Computed values

crystal & space group & functional & remark & E_mix (ref. CrPS4 and CrAsS4, both C2/m) [meV/atom] \\
\hline
AsCr2PS8 & Cm & optB88-vdW & doubtful: it includes the strain energy of another functional's geometry & 3.896 \\